First-principles data

hybrid DFT (HSE06) gives ordered Mg0.4Zn0.6S0.8Te0.2 in R3m, #160 an E_onset (α = 10 μm⁻¹) of 4.197 eV, a reflectance at 589 nm of 16.24 %, a RI at 589 nm of 2.350, an Im(ñ) at 589 nm of 0.005, a RI at 193 nm of 2.861 and an Im(ñ) at 193 nm of 1.849.

DFT-PBEsol predicts that Ca2LaAsO6 in P2_1/c, #14 has a mean atomic volume of 12.9 Å³/atom.

DFT-PBEsol gives Ta3B4 in Immm (-0.75% uniaxial strain along [001]) an electronic density of states near the Fermi level (within about 0.2 eV) of 0.262 states/eV per atom, a strain energy per atom of 0.983 meV per atom and a uniaxial tensile stress (negative in compression) of -4.025 GPa.

LDA (VWN) predicts that Ti3In in I4/mmm has an electronic density of states near the Fermi level (within about 0.2 eV) of 1.010 states/eV per atom and an average vF of 2.380 10⁵ m/s.

PET-OMat-S (machine-learned potential) gives Ti3GaC in Pm-3m, #221 ((001) plane strained biaxially by +3%, remaining dimensions unchanged) a strain energy per atom of 27.62 meV per atom and a mean in-plane stress σ∥ (positive = tensile) of 9.564 GPa.

MACE-MPA-0 (machine-learned potential) predicts that V3Cr4 in R-3 (+1% uniaxial strain along [0001], other dimensions held) has a strain energy per atom of 1.272 meV per atom and a uniaxial tensile stress (negative in compression) of 3.250 GPa.

MS0 gives Ni9ZnSb2 in P4/mmm, #123 (remark: doubtful) a mean atomic volume of 11.8 Å³/atom.

DFT (r2SCAN) predicts that Cd2CoHgTe4 in Pmm2, #25 has a formation energy from the elements of -0.32 eV atom⁻¹.

PET-OMat-S (machine-learned potential) predicts that Co4RhNiAl6 in Imm2, #44 has a mean atomic volume of 12.0 Å³/atom.

DFT-PBEsol gives Sr2Ca2Sb2Se in I4/mmm, #139 a computed band gap Eg of 0.66 eV.

DFT (LDA) gives Ni3S4 (trinickel tetrasulfide) in C2/m, #12 (in the Ni3Se4 lattice) an electronic density of states near the Fermi level (within about 0.2 eV) of 0.639 states/eV per atom.

DFT-PBEsol gives WTiCrC3 in P-6m2, #187 (P-6m2 ordered phase, 0% dissimilar pairs) an electronic density of states near the Fermi level (within about 0.4 eV) of 0.478 states/eV per atom, a spin polarisation of the electronic states near the Fermi level of 5.13 %, a maximum local spin moment of 0.076 Bohr magnetons and an E − E(P3m1 ordering) of 4.850 meV per atom.

PET-OMat-S (machine-learned potential) predicts that Ru6Al5P in Immm, #71 has a wavenumber of the lowest-lying optical phonon at the Brillouin zone centre (negative if imaginary) of 106.0 cm-1.

OFR2 gives Zr6AuSn in Pm-3, #200 an electronic density of states near the Fermi level (within about 0.2 eV) of 0.625 states/eV per atom.

MACE-MPA-0 (machine-learned potential) predicts that Mg6Ni2Ag in P-3m1, #164 has a mean atomic volume of 17.7 Å³/atom.

DFT (LDA) predicts that Hf2ZrW3N6 in P-62m has a formation energy from the elements of -1.32 eV atom⁻¹.

DFT (r2SCAN) gives CoRh2Te2Se2 in Imma, #74 a computed band gap Eg of 0.00 eV.

DFT (r2SCAN) gives Ti7CoCu8 in Pmm2, #25 a mean atomic volume of 13.7 Å³/atom.

DFT-PBEsol predicts that LaSmRh4Si4 in Cmmm (+1% biaxial strain in the (010) plane) has a mean atomic volume of 17.0 Å³/atom.

rev-vdW-DF2 predicts that WSe3 (tungsten triselenide) in P4/mbm, #127 has a formation energy from the elements of 0.10 eV atom⁻¹.

DFT (r2SCAN) gives In3Ga4PAs6 in R3m, #160 (remark: doubtful: the gap is so narrow that the bands may be inverted) a directional harmonic mean hole mass ⟨1/mh*⟩⁻¹ of 0.065 m_0.

RPA@r2SCAN gives ordered ZrIrIn0.5Al0.5 in P-6m2, #187 a formation energy from the elements of -0.66 eV atom⁻¹.

MEAM (force field) gives Mn5Fe2Ni7 in P4/mmm, #123 (+3.6% isotropic strain within the (001) plane) a mean atomic volume of 11.9 Å³/atom.

hybrid DFT (HSE06) gives Ag3CuSe2 in R32, #155 a computed direct band gap of 0.868 eV.

DFT (r2SCAN) predicts that TiCo3 in R-3m, #166 (in the WCo3 lattice) (remark: doubtful) has a net magnetization of 0.72 Bohr magnetons per atom.

rSCAN gives YPd2P2 in P4/nmm, #129 an electronic density of states near the Fermi level (within about 0.2 eV) of 0.262 states/eV per atom.

MACE-MPA-0 (machine-learned potential) predicts that YV2Co2 in I4/mmm, #139 (remark: doubtful: it relaxed to a cell whose proportions differ from the given one's by over 8%) has a shear modulus (VRH average) of 30.47 GPa, a Young's modulus E in the Hill approximation of 81.07 GPa, an elastic stiffness coefficient c11 of 118.7 GPa, an elastic stiffness coefficient c12 of 83.38 GPa, an elastic stiffness coefficient c13 of 64.73 GPa and an elastic stiffness coefficient c33 of 82.42 GPa.

rigid-ion Morse (force field) predicts that BaSiO3 (barium metasilicate) in P2_12_12_1, #19 has a mean atomic volume of 16.5 Å³/atom.

DFT-PBEsol predicts that Zr4V5 in I4/mmm, #139 has an electronic density of states near the Fermi level (within about 0.2 eV) of 1.482 states/eV per atom, a spin polarisation of the electronic states near the Fermi level of -1.45 % and a maximum local spin moment of 0.374 Bohr magnetons.

DFT (r2SCAN) predicts that TiSnN2H2 in P4mm, #99 has an electronic density of states near the Fermi level (within about 0.2 eV) of 0.222 states/eV per atom.

v2-sregTM gives ScAg2O4 in I4_1/a, #88 (+1.5% uniaxial strain parallel to [001]) a computed band gap Eg of 0.00 eV.

DFT (r2SCAN) predicts that In2Se (diindium selenide) in Pnnm, #58 has a mean atomic volume of 28.5 Å³/atom.